Computed values

Y2Si (#140); TM; density of states N(E) averaged over approximately EF ± 0.2 eV: 1.522 states/eV per atom
Cu4W (#166); DFT (r2SCAN); formation energy from the elements: 0.2 eV/atom
BaSrCu4O6 (C2/m); DFT (LDA); formation energy from the elements: -1.6 eV/atom
Hf3CO2 (Immm), -2% biaxial strain in the (001) plane; mBEEF; density of states N(E) averaged over approximately EF ± 0.2 eV: 0.263 states/eV per atom
Au2Ga2Te3Se (C2); hybrid DFT (HSE06); calculated minimum vertical band gap: 0.208 eV
nickel gallium sulfide (#82); r2SCAN+rVV10 (remark: doubtful: the run may have ended in a false, metastable or unconverged electronic or spin state); density of states N(E) averaged over approximately EF ± 0.2 eV: 0.427 states/eV per atom; spin polarization ratio near the Fermi energy: -100 %
Zn2Mg2BeTe5 (#160), +2.4% [1-100] uniaxial strain, lateral dimensions fixed; DSH; calculated minimum vertical band gap: 3.017 eV
MoTa2ZrSi2 (#8); DFT-PBEsol; bulk resistivity at room temperature: 52 uOhm cm
Ga2SeS4 (#12); r2SCAN+D3(BJ); electron band mass: 0.35 mₑ
ordered Cd0.4Hg0.4Zn0.2Se (#160), -1.2% isotropic strain within the (10-10) plane; Stillinger-Weber (force field); E(ε) − E(0): 2.380 meV per atom; mean biaxial stress (tension positive): -1.206 GPa
CdZn2Ge3As6 (#5); DFT-PBEsol; density of states N(E) averaged over approximately EF ± 0.4 eV: 0.134 states/eV per atom; Hill shear modulus: 31.18 GPa; Young's modulus (Voigt–Reuss–Hill average): 80.63 GPa; highest Γ-point phonon frequency of the simulation cell: 270.7 cm^-1; energy relative to the composition-weighted average of ZnGeAs2 and CdGeAs2 in their P-4m2 forms: 5.079 meV per atom; VRH Poisson's ratio: 0.293
SnMg6O8 (#225); r2SCAN+rVV10; formation energy from the elements: -2.8 eV/atom
ordered Mg0.125Cd0.25Zn0.625S (#156); PET-OMat-S+D3(BJ) (machine-learned potential); incompressibility: 68 GPa
ordered Hg0.5Mg0.5Se (#26), +1.2% isotropic strain within the (001) plane; DFT-PBEsol; lowest optical phonon frequency at Γ (imaginary shown as negative): 21.10 cm^-1
Cd2ZnTe3 (P3m1); B3LYP; calculated band gap Eg: 1.7 eV
HfLu2MgO6 (#148); PET-OMAD-S+D3(BJ) (machine-learned potential); cell volume per atom: 12 Å3/atom